Experimentally, Y3Co (Pnma) has a band gap of 0 eV (a metal, no gap). HSE06 hybrid DFT predicts that orthorhombic Y₃Co (Pnma) has a calculated VBM–CBM gap of 0.00 eV.
r²SCAN+rVV10 gives a neutral In-on-Ga antisite defect (In_Ga) (site 1 of 3) in rhombohedral In₄Ga₃N₇ (R3m) (42-atom cell, from the pure elements) a defect formation enthalpy ΔHf of 0.76 eV.
HSE06 hybrid DFT predicts that the (110) surface of Hg2STe (I-42d) (6.6 Å film) has an electron affinity of 4.13 eV.
BEEF-vdW gives the (100) facet of orthorhombic V₅Al (Cmmm) (6.4 Å film) a near-Fermi-level density of states (DOS, window half-width ≈ 0.2 eV) of 1.285 states/eV per atom.